DFT results

Formula, Symmetry, Case, Method, Remark, Transition level ε(0/2+) measured from the VBM [eV], Transition level ε(0/2+) measured down from the CBM [eV]
digallium pentatelluride, Cc, "Te-site vacancy, Wyckoff position 4a (0.0, 0.24, 0.73)", DD-RSH-CAM, further charges may be stable, 0.07, 1.21